First-principles data

| compound | space group | method | result |
|---|---|---|---|
| tetragonal BaCu2Se2 | No. 139 | r²SCAN | shear modulus 22 GPa; Young's modulus 60 GPa |
| monoclinic KNaAc2N4H4 | No. 8 | DD-r2SCANH with spin-orbit coupling | excess of the least direct gap over the band gap by DD-r2SCANH 0.25 eV |